* C28H18N6 (P-1), at 1.5 GPa: ωB97X (remark: doubtful) calculated direct gap Eg,dir 4.732 eV
* GaInSc4C2 (R-3m): HSE cell volume per atom 17.9 Å3/atom